At the HSE level, LiTeBr4 (space group Cccm) shows a calculated electronic band gap of 0.00 eV.
At the the study of doping limits (r2SCAN, against HSE06's band edges) level, In2TeO6 (space group P42/mnm) shows an n-type doping limit below the CBM of -1.546 eV and a p-type dopability limit above the valence band edge of 1.28 eV.